Simulation summary

Task: estimate the NEVPT2 result for ZnMg$_3$O$_4$ (Pm-3m, No. 221).
Answer: position of the ³T_2(³F) band of Ni²⁺ 1.12 eV, Ni²⁺ ³T_1(F) absorption band energy 1.89 eV and Ni²⁺ ³A_2 → ³T_1(P) transition energy 3.45 eV

Q: What does NEVPT2 give for MgI$_2$O$_6$ (P2$_1$, No. 4)?
A: The position of the ³T_2(³F) band of Ni²⁺ is 1.032 eV, the Ni²⁺ ³T_1(F) absorption band energy is 1.76 eV and the Ni²⁺ ³A_2 → ³T_1(P) transition energy is 3.36 eV.

Q: What does NEVPT2 give for V$_2$Mg$_4$O$_9$ (P-3c1, No. 165)?
A: The position of the ³T_2(³F) band of Ni²⁺ is 1.099 eV, the Ni²⁺ ³T_1(F) absorption band energy is 1.85 eV and the Ni²⁺ ³A_2 → ³T_1(P) transition energy is 3.43 eV.